Calculated properties

1. 4H-SiC (P63mc) with a substitutional Sb concentration of 3.0×10²¹/cm³ (6.25% of C lattice sites), periodic array of neutral dopants, site beside 4 Si (hexagonal), at the undoped r2SCAN lattice, site symmetry 3m, no spin-orbit coupling: TASK on r2SCAN geometries (remark: not checked against measurements; another form is close in energy, and other methods may prefer it; the valence band edge is ill-defined) calculated mean energy of the third-lowest majority-spin impurity band in the gap (above the valence band edge) 1.81 eV, calculated bottom of the third-lowest majority-spin impurity band in the gap (above the valence band edge) 1.59 eV, calculated top of the third-lowest majority-spin impurity band in the gap (above the valence band edge) 2.20 eV, filling of the third-lowest majority-spin impurity band in the gap 82 %, share on Sb of the third-lowest majority-spin impurity band in the gap 24 %, share on Sb's neighbors of the third-lowest majority-spin impurity band in the gap 26 %